DFT results

We ran transition-state theory on optB88-vdW//r2SCAN+rVV10 (no better than guessing on published processes) on the initial uptake of methylsilane with no inhibitor on H/Si(100)-(2×1) (1 H per dimer atom) vs a-SiO<sub>2</sub> (OH density 4.1 nm⁻²) (precursor at 10 Pa) (remark: r2SCAN+rVV10 missed its lab check on sticking probabilities; first steps on ideal surfaces, not a film's selectivity; one patch of a glass that a learned potential made; the limits are for a further step that takes 1 s or no time; the slab has a lower form; this approach missed its lab check on selectivity) and found that its log10(uptake rate on H-terminated Si / uptake rate on SiO<sub>2</sub>) at 600 °C (lower bound) is -5.1 and its upper bound on log10 of the ratio of the uptake rate on H-terminated Si to that on SiO<sub>2</sub> at 600 °C is -4.0.